First-principles data

Task: estimate the DFT (r2SCAN) result for hcp Pd (P63/mmc, no. 194).
Answer: elastic modulus C33 272.3 GPa, elastic modulus C44 26.13 GPa, ν_VRH 0.421, polycrystalline longitudinal elastic wave velocity v_l 4.376 km/s, isotropic aggregate V_S 1.615 km/s and θ_D from elastic constants 221.1 K
Experimentally, Pd (fcc, Fm-3m) has a Poisson's ratio of 0.39 (298 K, annealed), a longitudinal speed of sound of 4540 m/s (293 K) and a transverse speed of sound of 1900 m/s. Experimentally, Pd (phase not stated) has a Debye temperature of 274 K (low temperature limit).

Q: What does DFT-PBEsol give for tetragonal Sr2RhO2S2 (I4/mmm, no. 139)?
A: The volume per atom is 17 Å³/atom.

Task: estimate the DFT-PBE result for rhombohedral CsLi6BiO6 (R-3m, no. 166).
Answer: θ_D from elastic constants 470.3 K

Task: estimate the DFT-PBEsol result for monoclinic ScInSi2O7 (C2, no. 5) (at 6 GPa).
Answer: volume per atom 11 Å³/atom